Simulation summary

compound	space group	method	remark	formation energy [eV per atom]
C₈Br₈O₂Te₂	P-1	r2SCAN+D4	doubtful: it includes the strain energy of another functional's geometry	0.06
CrMo₂Si₂C₅	P3m1	SevenNet-l3i5 (machine-learned potential)	doubtful: it relaxed to a cell whose proportions differ from the given one's by over 8%	0.26
Al₄BAs₄Sb	R3m	DFT (PBEsol)	-	-0.10
ZrNbIr₁₀	C2/m	r2SCAN+SOC	doubtful: it includes the strain energy of another functional's geometry	-0.43
AlHfTaO₆	P4₂nm	r2SCAN meta-GGA	-	-3.43
ordered W₀.₇₅Mo₀.₂₅Mn₂	P3m1	MACE-MPA-0 (machine-learned potential)	-	-0.15
AgHg2InSe2S2	Cm	PET-OMat-S (machine-learned potential)	-	-0.30
Mn₄Ga₂GeC	P-3m1	SevenNet-l3i5 (machine-learned potential)	-	-0.08
C₅H₅FIN	P2₁/m	DFT-LDA	doubtful: it includes the strain energy of another functional's geometry	-0.31
Al₄GeO₄	Cmc2₁	DFT (PBEsol)	-	-2.14
SrPb₄Te₂Se₃	Cm	DFT (PBEsol)	-	-0.74
Ca₂VInAl₂S₈	P-42m	MS0	doubtful: it includes the strain energy of another functional's geometry	-1.41